Computed values

Compound, Case, Functional, Remark, Sr–Se nearest-neighbour bond length for charge -1 [Å], off-center displacement of Sr (charge state -1) [Å]
2H-MoSe₂, strontium on the molybdenum site (SrMo), r²SCAN+rVV10, this charge state isn't settled, 2.78, 0.03